First-principles data

crystal; space group; system; functional; remark; result
reaction Ni(Me-amd)2(g) + 7 CH3CH(CH3)OH(g) → Ni(s) + 7 CH3C(CH3)O(g) + 2 N2(g) + 8 CH4(g); -; Me-amd: N,N'-dimethylacetamidinate; rev-vdW-DF2; this method missed its lab check, putting depositions too far uphill; "reaction energy from total electronic energies -1.93 eV; ΔG at 200 °C with each gas at 1 bar -9.53 eV; ΔG at 300 °C with each gas at 1 bar -10.89 eV; ΔG at 400 °C with each gas at 1 bar -12.24 eV"
HfF4 (-111); -; reaction HfH2* + F* + H2(g) → HfH3* + HF(g) at a top Hf atom (originally bonded to 6 F), 1.78 nm² cell; HSE06-D3(BJ)//r²SCAN+rVV10; not checked against measurements; ΔE_uptake of the ligand 1.79 eV
Mg segregated to the Rh(111)/Ru(0001) coherent interface; -; one solute atom per 0.75 nm², matched at 1:1 surface cells, rotated by 0°, Ru strained by -0.6% and -0.6%; DFT (PBEsol); "the same calculation in r2SCAN missed its lab check; an idealized interface, with no sites tried inside the Ru; the conductor would break within itself first"; Δ(2γ_int) per solute atom in the Rice-Wang model, solute on the Ru fracture surface (negative = embrittling) -0.15 eV
alpha-Al2O3; R-3c; Cl on O's site next to Hf on Al's site, charge +1, spin 1/2, about C1 symmetry, nucleus: O with 3 Al at 1.83 to 1.95 Å and 1 Hf at 2.08 Å, 2.08 Å from the atom with the most spin; r²SCAN on HSE06 geometries; in a test radical the isotropic part was over 25% off the all-electron value; "a_iso(¹⁷O) -8.24 MHz; A_dip(¹⁷O) (A∥ = A_iso + 2A_dip) -5.96 MHz"
rhodium silicide; Pnma; Ag dissolved, rich limits set by the pure elements or spontaneous vacancies, ignoring other compounds; DFT (r2SCAN); not checked against measurements; "equilibrium interstitial diffusion activation energy Q in the Rh-rich limit, measured from its lowest-energy site 3.19 eV; equilibrium interstitial diffusion activation energy Q in the Si-rich limit, measured from its lowest-energy site 4.31 eV"
EtSH adsorbed on α-cristobalite SiO2(101) with 4.9 OCH3 per nm²; -; coverage 0.61 per nm², reacted: split into C3H8S (with CH3 from the surface, unbound) and H (on O), 1 S-H bond opened; rev-vdW-DF2//r²SCAN+rVV10; "not checked against measurements; other products may be lower"; reactive adsorption energy relative to the gas-phase molecule (negative = exothermic) -1.03 eV
clean wurtzite ZnO(10-10) surface; -; reaction SiH2(NEt2)2 → SiH2(NEt2)* + NEt2* (dissociative adsorption), 1.34 nm² cell; HSE06-D3(BJ)//r²SCAN+rVV10; "r2SCAN+rVV10 missed its lab check on barriers; a higher saddle may lie on the way; crowded by its periodic images; the saddle may be that of another motion"; "activation energy from the adsorbed state 1.05 eV; apparent activation energy (TS relative to the separated reactants) -2.08 eV; reverse barrier 0.01 eV"
adsorbate-free hexagonal-phase La2O3(0001); -; ordered monolayer of the thiol C10H5F17S (R-SH → RS* + H*, R = 1H,1H,2H,2H-perfluorodecyl, H* on a surface anion), 2.99 molecules per nm², 2 per cell; BEEF-vdW on rev-vdW-DF2 geometries; "not checked against measurements; includes a rearrangement of the surface"; energy change per molecule on reaction of the gas with the uncoated surface (negative if energy is released) -1.61 eV
uncovered (111) face of copper; -; "Cl atom (bonded to 3 Cu of the surface; one of 2 alike) of the adsorbed product of the step WCl4* → WCl3* + Cl* (earlier: WCl5 dissociates at its bond to Cl), coverage 1.14 per nm²"; r²SCAN ΔSCF on r²SCAN+rVV10 geometries; "its lab check passed, but had no case like this; the product may have lower forms"; EB(Cl 2p3/2) (EF = 0, calibrated to one experimental line) 198.26 eV
Ga2O3 in the amorphous state; -; "O atom (bonded to 3 Ga; 2.50 Å from the defect) at an O vacancy holding one H (charge +1; as H on metal; the missing O was bonded to 3 Ga; nearest metals Ga at 1.7 Å, Ga at 1.9 Å, Ga at 2.8 Å, Ga at 2.9 Å and Ga at 3.2 Å)"; DFT (r2SCAN); "not checked against measurements; a learned potential made the glass; without the cell's charged background, about 0.2 eV higher per unit of positive charge; with the core hole its sign may differ"; "O 1s BE shift (initial state only) vs. mean O BE of the defect-free film -0.19 eV; initial-state O 1s core-level binding energy shift relative to the same atom in the defect-free structure 0.33 eV"
bixbyite In2O3; Ia-3; C on O's site next to F on O's site, charge +1, C1 symmetry; RPBE at r²SCAN's lattice; -; "C–O bond length at the defect 1.558 Å; ⟨d(F–In)⟩ over 2 In neighbors of the defect F 2.212 Å"
O interstitial in amorphous In-Ga-Zn-O (In:Ga:Zn = 2:1:1); -; at a site where it rests at charge 0 as a peroxide ion, with O bonded to Ga at 2.01 Å, In at 2.18 Å, and O bonded to In at 2.20 Å, In at 2.21 Å, In at 2.60 Å, Fermi level at the conduction band minimum, against ½O2; HISS; "a learned potential made the glass; not checked against measurements, and a related check on crystals missed; one site in one model; includes a lasting rearrangement of the glass"; charged-state formation energy (q = -2) -1.69 eV